With DFT (LDA), we obtain for Zn₆Te₅Se (space group P31m, no. 157) a calculated largest eigenvalue gap in the neighborhood of the Fermi level of 1.147 eV and a calculated HOMO-LUMO gap of 1.147 eV.
Calculations on I replacing Se (I(Se)) (site 2 of 8) in ordered Cd₀.₆₂₅Hg₀.₂₅Zn₀.₁₂₅Se (space group Cm, no. 8) (12.5% I substitution) with DFT-PBEsol yield a unit cell dimension a of 16.08 angstrom, a b of 4.342 angstrom, a lattice parameter c of 15.09 angstrom, a ⟨d_NN⟩ (dopant site, 4-fold coordination) of 3.039 angstrom and a relative change in volume per atom of 5.309 %.
Calculations on a neutral vacant S site (Va(S)) in Zr₂CS MAX phase (space group P6₃/mmc, no. 194) (32-atom simulation cell, with respect to the elemental phases) with PET-OMAD-S (machine-learned potential) yield an E_f of 4.07 eV.
With DFT-PBEsol, we obtain for a neutral vacant Al site (Va(Al)) in wurtzite AlN (space group P6₃mc, no. 186) (+2.4% biaxial strain in the (0001) plane, 48-atom supercell) a mean outward NN displacement Δr around the defect of 0.231 angstrom and a maximum displacement of a host atom from its unrelaxed position of 0.255 angstrom.
With SevenNet-0 (machine-learned potential), we obtain for ScCu3In2O6 (space group C2/m) a Hill-averaged shear modulus G_H of 29.62 GPa and a Young's modulus (Voigt–Reuss–Hill average) of 82.53 GPa.
Calculations on the (110) surface of Ba2PtH6 (space group Cmce) (10.9 Å film) with DFT-PBE yield an ionization potential (IP) of 3.69 eV.
Calculations on Br replacing Se (Br(Se)) (site 1 of 2) in ordered In₀.₂₅Ga₀.₇₅Se₀.₅S₀.₅ (space group P3m1, no. 156) (12.5% Br substitution) with r²SCAN0 (remark: doubtful) yield a total spin moment per cell of 0.000 Bohr magnetons and a largest single-site spin moment (m_max) of 0.000 Bohr magnetons.
With DFT-PBEsol, we obtain for Hf4ZrN5 (space group Immm) an atomic volume of 11.5 Å3/atom.
Calculations on a (110) slab of rock-salt BiY (slab thickness = 8.8 Å) with DFT (LDA) yield a workfunction of 4.06 eV.
With PBE+D3(BJ), we obtain for BiSb₃Se₂Te₄ (space group R3m, no. 160) a formation energy from the elements of -0.19 eV/atom.
With DFT-PBEsol, we obtain for S replacing O (S(O)) (next to 1 Cd and 3 Zn) in ordered Cd₀.₅Zn₀.₅O (space group P3m1, no. 156) (1 in every 18 substituted) a calculated HOMO-LUMO gap of 0.034 eV and a calculated largest eigenvalue gap in the neighborhood of the Fermi level of 0.365 eV.
Calculations on the (10-10) surface of delta-AuSn (space group P63/mmc) (15.0 Å film) with PBE+D3(BJ) yield a workfunction of 4.19 eV.
With DFT (LDA), we obtain for a (10-10) slab of PtNi (space group R-3m, no. 166) (slab thickness = 3.8 Å) a density of states N(E) averaged over approximately E_F ± 0.2 eV of 1.909 states/eV per atom, a DOS spin polarization near E_F of -39.00 % and a largest single-site spin moment (m_max) of 0.786 Bohr magnetons.
With DFT-PBEsol, we obtain for SnTiHf₂O₈ (space group Immm, no. 71) a formation energy from the elements of -2.93 eV/atom.
Experimentally, V2O5 (Pmmn) has an electron affinity of 6.46 eV. Calculations on a sheet of alpha-V2O5 (space group Pmmn) (1 layer) with r²SCAN+rVV10 yield an EA of 6.64 eV.
Calculations on the (11-20) surface of In2PAs (space group R3m) (8.6 Å film) with PBE+D3(BJ) (remark: doubtful: it includes the strain energy of another functional's geometry) yield a surface energy of 0.68 J/m².
With DFT (LDA), we obtain for a neutral H interstitial in Si3As4 (space group P-43m) (28-atom cell) a maximum displacement of a host atom from its unrelaxed position of 0.435 angstrom.
With PBE+D3(BJ), we obtain for a 2D form of ordered W₀.₇₅Mo₀.₂₅S₀.₂₅Te₁.₇₅ (space group Pm, no. 6) (2-layer stack) (remark: doubtful) a workfunction of 4.38 eV.
With TPSS, we obtain for a neutral Zr antisite on the Nb site (Zr(Nb)) in Nb₂Zr (space group Fd-3m, no. 227) (Zr-rich case, periodic cell with 24 atoms) (remark: doubtful: it includes the strain energy of another functional's geometry) an E_f of 0.69 eV.
With DFT (LDA), we obtain for a (11-20) slab of SnSi₂CGe₂ (space group P3m1, no. 156) (slab thickness = 3.8 Å) an ionization potential (IP) of 5.12 eV.
Calculations on a neutral vacant O site (Va(O)) (site 2 of 2) in AlGaO₃ (space group R32, no. 155) (40-atom simulation cell, with respect to the elemental phases) with DFT-PBEsol yield an E_f of 6.30 eV.
Calculations on AlIn₂PAs₂ (space group Cm, no. 8) with PBE+D3(BJ) (remark: doubtful: it includes the strain energy of another functional's geometry) yield a formation energy from the elements of -0.26 eV/atom.
Calculations on P replacing N (P(N)) (site 2 of 6) in ordered Ga₀.₅Al₀.₅N (space group Cm, no. 8) (1 in every 12 substituted) with r²SCAN+D3(BJ) (remark: doubtful: it includes the strain energy of another functional's geometry) yield a substitution energy of 3.39 eV.
Calculations on SiSbAsO7 (space group P63) with HSEsol yield a calculated band-gap energy of 4.14 eV.
With DFT-r2SCAN, we obtain for neutral interstitial F (Fᵢ) in ZnScInO₄ (space group R3m, no. 160) (cell size N_atoms = 28) a maximum displacement of a host atom from its unrelaxed position of 0.292 angstrom.
Calculations on Mo3ReS4Te4 (space group Pm) with PBE+D3(BJ) yield a unit cell dimension a of 5.722 angstrom, a b of 3.284 angstrom, a lattice parameter c of 13.02 angstrom, a ρ_calc of 7.559 g cm⁻³, an average nearest-neighbour interatomic distance of 2.496 angstrom and a conventional unit cell angle β of 91.66 deg.
Calculations on Sn₂V (space group Fddd, no. 70) with DFT-PBEsol yield a density of states N(E) averaged over approximately E_F ± 0.4 eV of 0.722 states/eV per atom.
In the lab, bulk GeBi2Te4 (trigonal, R-3m) shows a band gap of 0.19 eV. Calculations on a 2D form of GeBi₂Te₄ (space group R-3m, no. 166) (1 layer thick) with HSEsol yield a calculated direct band gap of 1.414 eV.
Calculations on MoN (space group P3m1, no. 156) with DFT-PBE yield a unit cell dimension a of 2.874 angstrom and a lattice parameter c of 2.849 angstrom.
Calculations on a (110) slab of Ru₂NbTi (space group P4/mmm, no. 123) (slab thickness = 4.4 Å) with DFT-PBE yield a calculated band-gap energy of 0.00 eV.
With DFT-r2SCAN, we obtain for Ca₆AsNSb₂ (space group Fm-3m, no. 225) an atomic volume of 27.3 Å3/atom.
With revPBE, we obtain for ordered Hf₀.₅Ti₀.₅S₂ (space group Pc, no. 7) a calculated direct band gap of 0.615 eV.